First-principles data

gaseous SiMeF2 (name: difluoro(methyl)silicon) was studied in binary-encounter-Bethe (BEB) theory on Hartree-Fock orbitals with an ωB97M-V threshold (remark: not checked against measurements), where its electron-impact ionization rate coefficient (Maxwellian electrons, kT = 2 eV) equals 1.6e-16 m³/s, its electron-impact ionization rate coefficient (Maxwellian electrons, kT = 3 eV) equals 1.1e-15 m³/s, its electron-impact ionization rate coefficient (Maxwellian electrons, kT = 5 eV) equals 7e-15 m³/s and its electron-impact ionization rate coefficient (Maxwellian electrons, kT = 10 eV) equals 4e-14 m³/s.

gaseous Cu(allyl) (name: (allyl)copper) was studied in binary-encounter-Bethe (BEB) theory on Hartree-Fock orbitals with an ωB97M-V threshold (remark: not checked against measurements; Hartree-Fock's electronic state may differ from DFT's), where its electron-impact ionization rate coefficient (Maxwellian electrons, kT = 2 eV) equals 6e-16 m³/s, its electron-impact ionization rate coefficient (Maxwellian electrons, kT = 3 eV) equals 3.4e-15 m³/s, its electron-impact ionization rate coefficient (Maxwellian electrons, kT = 5 eV) equals 1.7e-14 m³/s and its electron-impact ionization rate coefficient (Maxwellian electrons, kT = 10 eV) equals 7.6e-14 m³/s.